Task: estimate the DFT-r2SCAN result for elpasolite AlF$_6$NaRb$_2$ in Fm$\bar{3}$m.
Answer: bulk modulus 50 GPa

Task: estimate the r²SCAN+rVV10 result for LaOS in Cmce.
Answer: density 5.35 g/cm³, energy above competing phases -1 meV/atom and cohesive energy 6.33 eV/atom

Q: What does DFT-r2SCAN give for Al$_9$Co$_2$ in P2$_1$/c?
A: The energy of formation is -0.28 eV per atom.
As measured, it has a formation enthalpy of -330 kJ/mol.

Q: What does r²SCAN+U, at 300 K with vibrations give for CaCu$_3$O$_{12}$Sn$_4$ in Im$\bar{3}$?
A: The volume at 300 K with vibrations by r2SCAN+U is 11.37 Å³ per atom.

Q: What does DFT-r2SCAN give for a B$_3$FeMn(131) slab in Cmcm?
A: The surface energy is 1.87 J/m².

Q: What does strained cells' levels (r²SCAN, without spin-orbit coupling) give for ordered Mg$_{0.5}$Hg$_{0.5}$S in P$\bar{4}$m2?
A: The holes' deformation potential is 1.4 eV.

Task: estimate the DFT-r2SCAN result for a CdGa$_{10}$O$_{16}$(10$\bar{1}$1) slab in R3m (remark: may be polar).
Answer: surface energy 1.22 J/m²

Task: estimate the perturbation theory (r²SCAN) result for Tl2HgSnSe4 in I-42m.
Answer: electronic permittivity, as AMSET was given it 9.3

Task: estimate the linear response in r²SCAN result for OSm$_3$Zn in Cmcm.
Answer: electron-phonon coupling λ 0.55

Q: What does DFT-r2SCAN give for an AlO$_6$Y$_3$(001) slab in Pnnm?
A: The surface energy is 1.49 J/m².

Q: What does DFT-HSE06 give for Rb2ZnBr4 in Pnma?
A: The calculated least direct gap is 4.94 eV and the calculated band gap with spin-orbit coupling is 4.84 eV.

Q: What does DFT-r2SCAN give for C$_2$N$_3$Zr$_8$ in C2/m?
A: The energy of formation is -1.21 eV per atom.

Task: estimate the an index that was given by hand result for Cu2MgGeSe4 in I-42m (gap: HSE06, wavelength: 1550, height: 310) (remark: with an index that was given by hand).
Answer: least pitch of two waveguides at 1550 nm 1200 nm and highest principal refractive index at 1550 nm 3.04

Task: estimate the DFT-r2SCAN result for MgTb in Fd$\bar{3}$m (remark: 4f moments left out).
Answer: net moment 0.00 μB per atom

Q: What does linear response in r²SCAN give for Ga$_2$Ni$_3$Sr in P6/mmm?
A: The electron-phonon coupling λ is 0.20.

Task: estimate the r²SCAN+rVV10, with independent particles result for Bi$_3$In$_4$Pb in I4/mcm.
Answer: film's extinction coefficient k at 193 nm 1.89 and film's refractive index n at 193 nm 0.38

Q: What does DFT-r2SCAN give for Cd$_2$MnTe$_3$ in P3m1?
A: The net moment is 0.00 μB per atom.

Q: What does DFT-r2SCAN give for O$_6$Sc$_3$Ti in R$\bar{3}$ (remark: the magnetic order is undecided)?
A: The net moment is 0.10 μB per atom.

Q: What does DFT-r2SCAN give for an Al$_9$Ca$_2$Pt$_3$(100) slab in Cmcm?
A: The surface energy is 1.36 J/m².

Q: What does optB86b-vdW give for CdSiP2 in I-42d?
A: The net moment is 0.00 μB per atom.

Task: estimate the DFT-r2SCAN result for La11Ir4In9 in Cmmm.
Answer: volume 27.9 Å³ per atom

Task: estimate the DFT-r2SCAN result for a B20 FeGe(201) slab in P2$_1$3.
Answer: surface energy 1.15 J/m²

Task: estimate the DFT-HSE06 result for double perovskite La$_2$LiO$_6$Ta.
Answer: lattice thermal conductivity along a at 300 K by the Boltzmann equation in HSE06 1.90 W/(m K), lattice thermal conductivity along b at 300 K by the Boltzmann equation in HSE06 1.52 W/(m K), lattice thermal conductivity along c at 300 K by the Boltzmann equation in HSE06 1.84 W/(m K), free path beyond which half of the heat is carried at 300 K by the Boltzmann equation in HSE06 12.5 nm, mean lattice thermal conductivity with one isotope of each element at 300 K by the Boltzmann equation in HSE06 1.78 W/(m K) and share of the heat-carrying phonons' scattering that is by four-phonon collisions at 300 K by the Boltzmann equation in HSE06 13.0 %

Task: estimate the DFT-HSE06 result for CaO$_4$Y$_2$ in Fd$\bar{3}$m (temperature: 600).
Answer: lattice thermal conductivity in its best direction at 600 K by the Boltzmann equation in HSE06 7.49 W/(m K), mean lattice thermal conductivity with one isotope of each element at 600 K by the Boltzmann equation in HSE06 7.50 W/(m K), share of the heat-carrying phonons' scattering that is by four-phonon collisions at 600 K by the Boltzmann equation in HSE06 7.1 %, free path beyond which half of the heat is carried at 600 K by the Boltzmann equation in HSE06 56.5 nm, lattice thermal conductivity along a at 600 K by the Boltzmann equation in HSE06 7.49 W/(m K) and lattice thermal conductivity along b at 600 K by the Boltzmann equation in HSE06 7.49 W/(m K)

Q: What does DFT-r2SCAN give for GaO$_3$Si in P2$_1$?
A: The shear modulus is 34 GPa and the Young's modulus is 80 GPa.

Task: estimate the DFT-r2SCAN result for an AgAl$_2$CuSe$_4$(001) slab in I$\bar{4}$2m.
Answer: surface energy 0.34 J/m²

Task: estimate the r²SCAN+U result for Na4Fe(P3O9)2·4H2O in P-1 (remark: the magnetic order is undecided).
Answer: net moment 0.10 μB per atom

Task: estimate the DFT-r2SCAN result for HfPTi$_2$ in Cmcm.
Answer: shear modulus 87 GPa and Young's modulus 218 GPa

Task: estimate the Meep, on r²SCAN result for CoScSn in Pnma.
Answer: wire-grid extinction ratio at 248 nm 30.9 dB and wire-grid transmittance at 248 nm 45 %

Q: What does DFT-r2SCAN give for BaLu$_2$Te$_4$ in Pnma?
A: The bulk modulus is 44 GPa.

Q: What does DFT-r2SCAN give for an AuCo$_2$Tm$_5$(001) slab in I4/mcm?
A: The surface energy is 1.04 J/m².

Task: estimate the Meep, on r²SCAN+rVV10 result for Hg$_2$Sn$_2$Sr in C2/m.
Answer: wire-grid extinction ratio at 248 nm 17.4 dB and wire-grid transmittance at 248 nm 46 %